Simulation summary

* Ag1 Hg2 In1 Se4 (Cm, #8): DFT (r2SCAN) highest Gamma-point phonon wavenumber of the calculated cell 212.0 cm⁻¹
* YBiOS2 (Ima2): SevenNet-0 (machine-learned potential) highest Gamma-point phonon wavenumber of the calculated cell 488.4 cm⁻¹
* Au2 Ca1 Y1 Zn2 (C2/m, #12): PET-MAD-S 1.6 (machine-learned potential) highest Gamma-point phonon wavenumber of the calculated cell 197.6 cm⁻¹
* ordered Ta₀.₇₅Nb₀.₂₅As (C2, #5): DFT (r2SCAN) highest Gamma-point phonon wavenumber of the calculated cell 288.6 cm⁻¹, mixing energy relative to TaAs and NbAs in the I41md structure -1.375 meV atom⁻¹
* chalcopyrite AgInSe₂ (I4̄2d, #122): DFT (r2SCAN) highest Gamma-point phonon wavenumber of the calculated cell 206.9 cm⁻¹
* Au1 F2 Li1 (R3̄m, #166): hybrid DFT (HSE06) highest Gamma-point phonon wavenumber of the calculated cell 503.8 cm⁻¹
* L12 Pt₃Sn (Pm3̄m, #221): PET-OMAD-S (machine-learned potential) highest Gamma-point phonon wavenumber of the calculated cell 175.5 cm⁻¹
* Co1 Ni1 Pt2 (C2/m, #12): MACE-MPA-0 (machine-learned potential) highest Gamma-point phonon wavenumber of the calculated cell 228.4 cm⁻¹
* As3 Ga1 In5 P1 Sb2 (P1, #1): DFT (r2SCAN) highest Gamma-point phonon wavenumber of the calculated cell 303.8 cm⁻¹, mixing energy relative to In₅GaP₄Sb₂ and In₅GaAs₄Sb₂ in the C222 structure 1.219 meV atom⁻¹
* K1 S1 Tl1 (P3m1, #156): DFT (r2SCAN) highest Gamma-point phonon wavenumber of the calculated cell 227.8 cm⁻¹
* Fe4Si3Ge (Im-3m): hybrid DFT (HSE06) highest Gamma-point phonon wavenumber of the calculated cell 394.6 cm⁻¹, mixing energy relative to FeSi and FeGe in the Pm3̄m structure 33.13 meV atom⁻¹
* Ca3 O1 Si1 (Pm3̄m, #221): DFT (r2SCAN) highest Gamma-point phonon wavenumber of the calculated cell 400.0 cm⁻¹